{"compound": "Al3NP2", "space_group": "P3m1", "method": "DFT (r2SCAN)", "calculated band gap Eg [eV]": 0.59}
{"compound": "AlCuPdIr", "space_group": "F-43m", "method": "N12", "average DOS within approximately ±0.2 eV of the Fermi level [states/eV per atom]": 0.357, "⟨vF⟩ [10⁵ m/s]": 5.726, "shear modulus (VRH average) [GPa]": 72.92, "Young's modulus (Voigt–Reuss–Hill average) [GPa]": 195.2, "second-order elastic constant C11 [GPa]": 256.5, "second-order elastic constant C12 [GPa]": 174.0}
{"compound": "In7NP3As3", "space_group": "R3m", "method": "hybrid DFT (HSE06)", "remark": "doubtful: it includes the strain energy of another functional's geometry", "heat of formation [eV/atom]": -0.18}
{"compound": "La3NOSeS", "space_group": "Cm", "method": "DFT (r2SCAN)", "remark": "doubtful", "mh* (harmonic average over directions) [m_e]": 1.606}
{"compound": "Sn2Sc6N", "space_group": "Fm-3m", "method": "DFT (r2SCAN)", "V/N [Å³ per atom]": 20.2}
{"compound": "Ru2La2GeSi", "space_group": "P4mm", "system": "at 2 GPa", "method": "hybrid DFT (HSE06)", "remark": "without LO-TO splitting", "highest optical phonon frequency at Γ [1/cm]": 353}
{"compound": "In3Al3P2Sb4", "space_group": "P3m1", "method": "MACE-MPA-0 (machine-learned potential)", "lowest q = 0 optical phonon frequency ν_opt (minus sign if imaginary) [1/cm]": 29.02}
{"compound": "Ca2PF", "space_group": "Pmmn", "system": "+2% biaxial strain in the (001) plane", "method": "PBEsol+D3", "calculated band gap Eg [eV]": 1.14}
{"compound": "AlIn3NAs3", "space_group": "Cm", "system": "on the lattice of In3AlNP3", "method": "DFT (PBEsol)", "remark": "without LO-TO splitting", "highest optical phonon frequency at Γ [1/cm]": 507}
{"compound": "Sc2S2Se", "space_group": "R-3m", "method": "DFT-LDA", "electron effective mass [m_e]": 0.64}
{"compound": "ZnLu2La", "space_group": "P4mm", "method": "DFT (PBEsol)", "elastic Debye temperature θD [K]": 203.0}
{"compound": "Zn5S4Te", "space_group": "I-4", "method": "DFT (PBEsol)", "mh* (harmonic average over directions) [m_e]": 0.347, "shear modulus (VRH average) [GPa]": 32.03, "Young's modulus (Voigt–Reuss–Hill average) [GPa]": 83.58, "second-order elastic constant C11 [GPa]": 106.8, "second-order elastic constant C12 [GPa]": 49.15, "second-order elastic constant C13 [GPa]": 57.98}
{"compound": "NiV", "space_group": "P4/mmm", "method": "DFT-LDA", "remark": "without LO-TO splitting", "highest optical phonon frequency at Γ [1/cm]": 291}
{"compound": "Zn4Hg4S7Se", "space_group": "P3m1", "method": "PET-OMat-S (machine-learned potential)", "V/N [Å³ per atom]": 23.8}
{"compound": "BiScSe3", "space_group": "P21/m", "method": "DFT (r2SCAN)", "calculated band gap Eg [eV]": 1.24}
{"compound": "Ta2LiKO6", "space_group": "Pmm2", "method": "DFT (PBEsol)", "low-frequency dielectric constant": 47.3}